First-principles data

Task: estimate the DD-RSH-CAM result for a nitrogen substitutional on tellurium (N_Te) in monoclinic Cu2ZnSiTe2S2 (C2).
Answer: acceptor ionization energy (0/-1) 0.08 eV and (0/-1) CTL below the CBM 2.04 eV

Q: What does DD-RSH-CAM give for an oxygen vacancy (V_O) in monoclinic Zr(PO4)F (C2/c) (Wyckoff site 8f, x = 0.16, y = 0.01, z = 0.41)?
A: The (+2/0) CTL above the VBM is 5.05 eV, the (+2/0) CTL below the CBM is 3.62 eV, the acceptor ionization energy (0/-1) is 6.94 eV and the (0/-1) CTL below the CBM is 1.74 eV.